Computed values

Crystal  Space group  Case  Theory  Result
BaMo₀.₂Sn₀.₈(PO₄)₂  C2/m  random alloy  r2SCAN+U  mean abs. μ_spin in Mo spheres 1.11 Bohr magnetons
Lu₀.₅Y₀.₅NiO₃  P2₁/c  random alloy  r2SCAN+U  mean abs. μ_spin in Ni spheres 1.07 Bohr magnetons
Co₀.₅Rh₀.₅Ga  Pm3̄m  random alloy  r²SCAN  mean abs. μ_spin in Co spheres 1.02 Bohr magnetons; mean abs. μ_spin in Rh spheres 0.07 Bohr magnetons
Lu0.375Y0.625VO3  Pnma  random alloy  r2SCAN+U  mean abs. μ_spin in V spheres 1.52 Bohr magnetons